When gaseous WOF4 (name: tetrafluorooxotungsten) is calculated with G0W0@ωB97X-D3(BJ)//ωB97X-D3(BJ) (remark: not checked against measurements), the binding energy of occupied level 1, counted from the highest, with levels of like energy grouped is 14.4 eV, the binding energy of occupied level 2, counted from the highest, with levels of like energy grouped is 15.1 eV, the binding energy of occupied level 3, counted from the highest, with levels of like energy grouped is 15.2 eV, the binding energy of occupied level 4, counted from the highest, with levels of like energy grouped is 15.9 eV, the binding energy of occupied level 5, counted from the highest, with levels of like energy grouped is 16.4 eV and the binding energy of occupied level 6, counted from the highest, with levels of like energy grouped is 17.1 eV.
When an O atom (neighbours Ga at 1.84 Å (which has 4 O), Ga at 1.90 Å (4 O), In at 2.14 Å (5 O); 2.1 Å from the defect) at an O vacancy (charge +2; the missing O was bonded to 1 In, 2 Ga and 1 Zn; nearest metals In at 1.9 Å, Ga at 2.2 Å, Zn at 2.2 Å, Ga at 2.3 Å and Zn at 2.9 Å) in amorphous 2:1:1 indium-gallium-zinc oxide is calculated with LAK ΔSCF on r2SCAN geometries (remark: not checked against measurements; a learned potential made the glass; without the cell's charged background, about 0.2 eV higher per unit of positive charge), the oxygen 1s core-level binding energy minus its mean value in the film without defects is 0.69 eV.
We ran r2SCAN on an ordered alloy with Ga substituting for 1 of 16 Ru atoms in Ru [P63/mmc, no. 194] (P-6m2 Ru15Ga cell, zero net charge, [0001] tensile loading, transverse and shear stresses relaxed) (remark: run without spin, though a magnetic state lies lower at the highest stress) and found that its transverse strain perpendicular to the loading direction and to [2-1-10] at 1% tensile strain is -0.3 %, its transverse strain perpendicular to the loading direction and to [2-1-10] at 2.5% tensile strain is -0.6 %, its transverse strain perpendicular to the loading direction and to [2-1-10] at 5% tensile strain is -1.1 %, its transverse strain perpendicular to the loading direction and to [2-1-10] at 7.5% tensile strain is -1.6 %, its transverse strain perpendicular to the loading direction and to [2-1-10] at 10% tensile strain is -2.0 % and its transverse strain perpendicular to the loading direction and to [2-1-10] at 12.5% tensile strain is -2.5 %.
We ran DD-r2SCAN on strontium incorporated on the hafnium sublattice in ordered Hf0.5Zr0.5O2 [Pc, no. 7] (total spin moment of 0 μB in the 0 charge state and 1 μB in the -1 charge state) (remark: a lower electronic state was found; one charge is never the lowest (negative U); the host also self-traps holes; such barriers missed their lab check, and real ones can be far lower) and found that its classical h⁺ capture barrier (CCD curve crossing, q_initial = -1) is 0.21 eV.
We ran r2SCAN on 3C-SiC (space group F-43m) with 1.56% of the Si atoms replaced by Pb (7.6×10²⁰ cm⁻³) (non-SOC calculation, ordered array of neutral impurities, host at its undoped r2SCAN lattice constants) (remark: not checked against measurements) and found that its number of delocalized host-band carriers per dopant atom is 0.00.
We ran transition-state theory on PBEsol with r2SCAN+rVV10's prefactor on a Pd monomer at a close-packed step on Cu(100) (remark: the same calculation in r2SCAN+rVV10 missed its lab check on barriers) and found that its hop frequency per pathway along the bottom of the step at 25 °C is 620000 s⁻¹, its hop frequency per pathway along the bottom of the step at 100 °C is 1.4e+07 s⁻¹, its hop frequency per pathway along the bottom of the step at 250 °C is 4.6e+08 s⁻¹ and its hop frequency per pathway along the bottom of the step at 400 °C is 3.3e+09 s⁻¹.
When W migration by the vacancy mechanism in IrAl [Pm-3m] (on Al's site, paired with a vacancy of Al) is calculated with r2SCAN, the q_Bader(W) at the transition state is 1.18 e, the transition-state tungsten magnetic moment is 0.69 μB, the saddle-point relaxation volume is 8.0 Å3 and the minimum W-Ir distance at the transition state is 2.29 Å.
When a Zn atom (neighbours O at 1.93, 1.96, 2.17 and 2.38 Å; H at 1.66 Å; nearest metal In at 2.65 Å; 1.66 Å from the defect) at an O vacancy with one H 3.0 Å away (charge -1; as H on metal; the missing O was bonded to 1 In, 1 Ga and 1 Zn; the metals nearest to the vacant site are Zn at 1.6 Å, In at 2.0 Å, Ga at 2.5 Å, Zn at 3.1 Å and Zn at 3.5 Å) in InGaZnO4 (amorphous, quench rate = 270 K/ps) is calculated with HSE06 on r2SCAN geometries (remark: such values missed their lab check; a learned potential made the glass; it may ionize in a larger cell; metals trap two of the electrons, and in HSE06 such forms are almost never as stable as charge +1; includes a lasting rearrangement of the glass), the C_Q (e²qQ/h) of ⁶⁷Zn is 44.4 MHz and the η_Q is 0.38.
When the ionization equilibrium [Ce(H3SiO4)2(H2O)6]⁺ ⇌ H⁺ + [Ce(H3SiO4)2(OH)(H2O)4] + H2O in aqueous media (ligand, in any protonation state: silicate) is calculated with ωB97M-V/SMD//B3LYP-D4 with no outer waters and a literature proton hydration energy (remark: this method missed its lab check; the method's mean absolute error on like measurements is 4.1 log units), the acid dissociation exponent at 25 °C is 9.6 and the standard reaction Gibbs energy at 25 °C is 54.7 kJ mol⁻¹.
We ran r2SCAN+rVV10 on rescaled rev-vdW-DF2 geometries on Rh in place of one Ti atom 0.4 Å below the Si/Ti-terminated TiSi(210) surface (axes b < c < a) (remark: the same calculation in rev-vdW-DF2 missed its lab check on pure metals) and found that its ΔE_sub (Rh from Rh(s), Ti to Ti(s)) is -0.02 eV and its segregation energy ΔE_seg referenced to a like site 5.1 Å beneath the surface (negative values favour this site) is -1.32 eV.
We ran r2SCAN+rVV10//rev-vdW-DF2 on the reaction TaBr5* → TaBr4* + Br* on Al-terminated Al3Ta(110) precovered with 7.2 Br per nm² (1.4 nm² cell) (remark: the same calculation in rev-vdW-DF2 missed its lab check on clean surfaces' barriers; the layer has a lower arrangement that the search missed; the surface itself rearranges; the layer rearranges into a higher form than its reference, and a lower one may exist; may include a further rebuilding of the surface; only an estimate, as no saddle converged) and found that its E_TS − E(gas-phase reactant) is 0.46 eV.
When an O atom (neighbours Ga at 1.80 Å (which has 4 O), Zn at 1.88 Å (4 O), Zn at 1.93 Å (5 O)) in amorphous Ga-Zn oxide (Ga:Zn = 1:2) (defect-free, quenched sample 2, 1 eV broadening, energy scale calibrated to ZnO's measured peak) is calculated with r2SCAN with a full core hole (remark: not checked against measurements; a learned potential made the glass), the O K-edge absorption cross section at the 1st of 4 peaks is 0.94 Mb, the absolute height of the 2nd of 4 peaks in the oxygen K-edge absorption spectrum is 1.12 Mb, the oxygen K-edge X-ray absorption cross section at peak 3 of 4 is 0.70 Mb and the maximum cross-section of the 4th of 4 peaks in the O K-edge absorption spectrum is 0.48 Mb.
When the reaction Ca-O + HF → Ca-F + H-O of one molecule with one Ca-O bond in amorphous CaMgSi2O6 (at one 2.43 Å bond picked as typical, with the attacked Ca bonded to 7 O, and the leaving O to 1 Si and 3 Ca at angles of 105°, 110° and 117° to the bond) is calculated with r2SCAN+rVV10 (remark: this method missed its lab check on reaction energies; a learned potential made the glass; other bonds change too; the search is unsure in glasses with a metal), the reaction energy relative to the gas-phase molecule and the pristine glass (negative = exothermic) is -0.25 eV.
We ran r2SCAN on an In atom (bonded to 5 O; to 6 O without the defect; 2.62 Å from the defect) at an O vacancy (charge +2; the missing O was bonded to 1 In, 1 Ga and 2 Zn; nearest metals Zn at 2.2 Å, Ga at 2.3 Å, Zn at 2.4 Å, In at 2.6 Å and Zn at 3.4 Å) in amorphous In-Ga-Zn oxide (In:Ga:Zn = 2:1:3) (remark: such values missed their lab check, which had only other elements; a learned potential made the glass) and found that its C_Q(¹¹⁵In) is 193 MHz and its η_Q is 0.45.
When W at the Σ3 (112)[1-10] symmetric tilt grain boundary in fcc Rh (substituting for Rh, 1.41 solute atoms per nm²) is calculated with r2SCAN (remark: the solute's site lies off the boundary plane), the closest W-Rh approach is 2.63 Å, the net Bader charge of the W solute atom is 1.17 e and the GB expansion along the plane normal, referenced to the clean GB is 0.01 Å.
We ran r2SCAN-D4//ωB97X-D3(BJ) on the gas-phase dissociative ionization e⁻ + Hf(CF3)(NMe2)3 → Hf(CF3)(NMe2)2 + NMe2⁺ (rearranged) + 2 e⁻ (remark: not checked against measurements) and found that its thermochemical threshold at 0 K is 10.06 eV.